Simulation summary

| crystal | symmetry | case | theory | ΔE vs. the undeformed cell [meV/atom] | ⟨σ_∥⟩ (tension positive) [GPa] |
|---|---|---|---|---|---|
| cubic ScPtPdIn | No. 216 | -3.6% isotropic strain within the (111) plane | MACE-MPA-0 (machine-learned potential) | 36.77 | -9.436 |
| YAl2 | P6/mmm | +2% biaxial strain in the (0001) plane | MACE-MPA-0 (machine-learned potential) | 8.271 | 3.110 |